Formula, Space group, System, Theory, Remark, Result
insertion ReCl5(g) + SiF2(g) → Re(SiClF2)Cl4(g), -, -, ωB97X-D3(BJ), -, "Re-Cl distance (broken bond, in the product) 3.67 Å; Re-Cl Mayer bond order (broken bond, in the product) 0.04; Re-Si distance (new bond in the product) 2.42 Å; Re-Si Mayer bond order (new bond in the product) 1.00; Si-Cl distance (new bond in the product) 2.01 Å; Si-Cl Mayer bond order (new bond in the product) 1.25"
rocksalt magnesium oxide, -, "Li-for-Mg substitution complexed with a N-for-O substitution (Li_{Mg}–N_{O}), charge +3, Cs symmetry, local vibrational mode: the 3rd highest of 3, shared by the defect's Li and N", r2SCAN meta-GGA, -, share of the mode's kinetic energy (on the defect's Li) 0.68; share of the mode's kinetic energy (on the defect's N) 0.19; angle of the motion from a ⟨111⟩ direction (for the defect's Li) 3 degrees
interface-adjacent O vacancy for o-HfO2(100) on a-SiO2, -, "1.8 Å deep on the o-HfO2 side of interface 1, site bound to 3 Hf", HSE06 hybrid DFT, one site in one model, "net spin moment (charge state 0) 0.00 μB; shortest distance across the vacancy, Hf-Hf (charge state 0) 3.37 Å"
bare (001) surface of monoclinic WO3, -, "reaction MeOH → OMe* + H* (dissociative adsorption), 1.08 nm² supercell", transition-state theory on HSE06-D3(BJ)//r²SCAN+rVV10, r2SCAN+rVV10 missed its lab check on barriers; the saddle may be that of another motion, "log10 of the rate constant of crossing the barrier in s⁻¹ (from the adsorbed state, 400 °C) 3.3"
iridium, No. 225, "random distribution of Pd on the Ir sublattice, mean over directions with stationary atoms, 2.9 defects for every 100 sites of the host lattice", r²SCAN + Kubo-Greenwood on PBEsol geometries, "spin-orbit coupling, which is left out, would probably raise it", residual resistivity 4.1 μΩ cm; residual resistivity per defect concentration 1.4 μΩ cm per % of sites
SiH2I adsorbed on Si-terminated NbSi2(10-12) precovered with 5.2 I per nm², -, supercell area of 1.53 nm², optB88-vdW//rev-vdW-DF2, the same calculation in rev-vdW-DF2 missed its lab check on clean surfaces; the surface itself rearranges; an adsorbed state may be short-lived; a bond is so stretched that an adsorbate may be little more than its pieces; the clean surface was searched harder than the layer, change in adsorption energy from the clean surface (positive if weaker) 0.37 eV
"GaN(0001) with every outermost Ga singly capped (OH:H2O = 3:1), after adsorptive uptake of 5.7 HF nm⁻²", -, 1.05 nm² supercell, RPBE//r²SCAN+rVV10, "a rebuilt layer, which a real surface needn't reach; the polar slab has an unscreened field; the starting surface has a lower form", shift of the vacuum level from the unmodified surface (against the potential deep in the slab) 0.79 eV
tungsten diselenide, -, "primary W recoil, 2H, atom with 6 Se neighbours, 150-atom supercell, 0 K, lattice constants from r2SCAN+rVV10, PKA direction ≈3° from [10-10], 65° from the direction to a bonded neighbour, path passing 1.5 Å from the W atom 2.9 Å along it, one MD run with a 29.7 eV PKA", RPBE on r²SCAN geometries, not checked against measurements, energy stored in the relaxed damage 9.03 eV
α-cristobalite SiO2(101) with 4.9 single silanols per nm², -, "band of the symmetric C-H stretch of CH3 bonded to O (3 modes per cell) at the reacting site after the step Hf-O-H* + Ti(OMe)4 → Hf-O-Ti(OMe)3* + MeOH (earlier: HfCl4 binds at O-H and loses Cl as HCl, then H2O replaces the grafted group's Cl with OH, releasing HCl (three times)), 1.6 nm² cell", rev-vdW-DF2, the product may have lower forms, mean length of the stretching bonds 1.103 Å
Si dangling bond backed by two O and one Si near the SiO2/Si(111) interface, -, "1.4 Å into the amorphous SiO2 from interface 1, total charge 0, reaction: Si-H + HF → Si-F + H2", RPBE, one path at one site in one model; not checked against measurements, energy of the initial state relative to the neutral passivated site alone and HF in the gas 0.32 eV; energy of the transition state relative to the neutral passivated site alone and HF in the gas 1.29 eV; reaction energy from separated reactants to separated products -1.22 eV
reactant complex of the gas-phase abstraction Ru(C2H5)Cp(CO)2 + O → Ru(CH3CH)Cp(CO)2 + OH, -, triplet multiplicity, ωB97X-D3(BJ), -, C-H distance (bond that the reaction breaks) 1.10 Å; C-H Mayer bond order (bond that the reaction breaks) 0.95; O-H distance (bond that the reaction forms) 4.56 Å; O-H Mayer bond order (bond that the reaction forms) 0.00
HCO* → CH* + O* on the Al-terminated NiAl(100) surface, -, -, optB88-vdW//rev-vdW-DF2, the same calculation in rev-vdW-DF2 missed its lab check, activation barrier from the adsorbed reactant 0.37 eV